| compound | space group | case | functional | remark | result |
|---|---|---|---|---|---|
| amorphous SiO2 with 4.1 OH per nm² | - | C atom (in C4H8O; bonded to 3 H and C) of reacted butanal (inserted into a surface Si-O bond), coverage 0.69 per nm² | HSE06 ΔSCF on r²SCAN+rVV10 geometries | its lab check passed, but had no case like this; one small patch, and a learned potential made the glass; the surface is metastable, as it has a lower form; other products may be lower | core-level C 1s binding energy (from the vacuum level of the adsorbate-free surface, calibrated to one measured line) 290.27 eV |
| surface reaction CH₃CCH_ads → CH₂CCH_ads + H_ads on single-crystal Mo(321) | - | - | rev-vdW-DF2 | this method missed its lab check | activation barrier from the adsorbed reactant 0.50 eV; energy of the transition state relative to the gas-phase reactant -3.23 eV |
| bare WC(0001), ending in W | - | MoCl5 adsorbed on a full inhibitor layer of aniline (bound by aniline → C6H6N* + ½ H2; 3.4 per nm²), less one molecule per cell,, supercell area of 0.88 nm² | r²SCAN+rVV10 | not checked against measurements | molecular adsorption energy (negative if bound) -4.12 eV |
| LiCu₂Si | Fm3̄m | after r2SCAN structural relaxation | HSE06 + Boltzmann transport with a constant relaxation time | the same calculation in r2SCAN missed its lab check on Hall coefficients for a constant mean free path | ordinary weak-field Hall coefficient at 295 K (negative if electron-like) 1.29 ×10⁻¹⁰ m³/C |
| lone Ti atom on a substrate-free pristine 1H-WS₂ single layer | - | - | rev-vdW-DF2 on r²SCAN+rVV10 geometries | the same calculation in r2SCAN+rVV10 missed its lab check | energy relative to the free atom (at the transition state for passing through) 0.66 eV |
| wurtzite AlN with Mg on 25% of the cation sites and Ta on 12.5% of the cation sites | - | (0001) film at -1% biaxial strain, one quasi-random Al30Mg12Ta6N48 cell | r²SCAN+rVV10 | this method missed its lab check | optical permittivity perpendicular to c 4.74; optical permittivity along c 5.09 |
| H dopant on the N sublattice at the (112̄0)-plane 180° domain wall in wurtzite AlN | - | armchair IDB, q = +2, 107 Å² of boundary per defect | LDA on r²SCAN+rVV10 geometries | not checked against measurements; uncorrected for its images' field, which can attract the wall | binding energy to the wall (positive if they attract) 0.391 eV; size of its energy difference between the two domains 0.000 eV |
| Ru(0001) with a quarter monolayer of atomic oxygen adsorbed at hcp hollows in a (2×2) arrangement | - | C atom (bonded to H and 2 C, and to Ru of the surface; C-C 1.42 to 1.46 Å, C-surface Ru 2.36 Å) of intact adsorbed thiophene, surface coverage 0.99 nm⁻² | r²SCAN+rVV10 | partly dissociated, with a bond stretched by over 18%; a bond of the surface opens | bond length C-H 1.09 Å; height above the adsorbate-free surface's top heavy atom 0.9 Å |